Simulation summary

Within r²SCAN+rVV10, OH/TiN(100), clean surface (molecular adsorption, coverage 0.86 nm⁻²) is found to have a minimum O-Ti distance between adsorbate O and surface Ti of 1.86 angstrom and a largest adsorption-induced change in O-H bond length of -0.014 angstrom.